Compound & Method & Remark & Activation enthalpy ΔH‡ at 298 K for the singlet pathway from isolated reactants [kJ mol⁻¹] \\
\hline
RuOF4(g) + (CH3)3CNH2(g) → RuO((CH3)3CNH)F3(g) + HF(g) & r2SCAN-D4//ωB97X-D3(BJ) & the same calculation in ωB97M-V missed its lab check on activation energies & -63.8 \\